DFT results

crystal; system; method; remark; ε(+2/+1) − E_VBM, In0.5Ga0.5As [eV]; ε(+1/0) − E_VBM, In0.5Ga0.5As [eV]; ε(+1/-1) − E_VBM, In0.5Ga0.5As [eV]; ε(0/-1) − E_VBM, In0.5Ga0.5As [eV]
C_Ga near the Al2O3/In0.5Ga0.5As(001) heterointerface on the cation-terminated face; 2.9 Å deep in In0.5Ga0.5As, from interface 1 at its cation-terminated top (001) face bordering Al2O3; HISS; "one site in one model; one charge is only metastable; includes a wider rearrangement of the stack; the defect moves or rebonds away from this site; the same calculation in HSE06 missed its lab check"; -0.06; 0.86; 1.01; 1.15